Simulation summary

Hf2ZrCo3 (P4/mmm) by N12 (remark: doubtful) → magnetization M 0.22 μ_B/atom
Sc4Sb2BiP (P-3m1) by DFT (PBEsol) → ΔEf -1.04 eV per atom